First-principles data

1. reaction cyclo[C(CH3)CH2CH2CHCH]* → MeCpH* + H* on Si-terminated HfSi(210) (axes b < c < a), MeCpH: 1-methylcyclopentadiene: harmonic transition-state theory on rev-vdW-DF2 (remark: this method missed its lab check on barriers) log10 of the forward rate constant in s⁻¹ (200 °C) 8.7, log10 of the forward rate constant in s⁻¹ (300 °C) 9.5, log10 of the forward rate constant in s⁻¹ (400 °C) 10.1, log10 of the backward rate constant in s⁻¹ (300 °C, per site at unit coverages) 8.6